reaction Ti(C6H6)2* → Ti(cyclo[CCHCHCHCHCH])(C6H6)* + H* on Si-terminated C54-TiSi2(111) precovered with 3.9 N(CH3)2 per nm², cell cross-section 1.82 nm^2 | harmonic transition-state theory on rev-vdW-DF2 (remark: this method missed its lab check on clean surfaces' barriers; the surface itself rearranges; the layer rearranges into a higher form than its reference, and a lower one may exist; the search may have missed a lower arrangement of the layer; may be too fast, as any rise to the separated fragments isn't counted) | lg(k_fwd/s⁻¹) at 200 °C -7.5 | lg(k_fwd/s⁻¹) at 300 °C -4.3 | lg(k_fwd/s⁻¹) at 400 °C -2.0 | log10 of the probability of reaction per impinging gas molecule at 300 °C, provided the layer does not block it -16.7
Ru(acac)2(CO)2* -> Ru(acac)2(CO)* + CO* on Ru(10-15), Si precoverage 5.9 per nm², 1.69 nm² cell, acac: acetylacetonate | harmonic transition-state theory on rev-vdW-DF2 (remark: this method missed its lab check on clean surfaces' barriers; may be too fast, as any rise to the separated fragments isn't counted) | lg(k_fwd/s⁻¹) at 200 °C 12.4 | lg(k_fwd/s⁻¹) at 300 °C 12.4 | lg(k_fwd/s⁻¹) at 400 °C 12.4 | log10 of the reactive uptake coefficient per gas-surface collision at T = 300 °C 0.0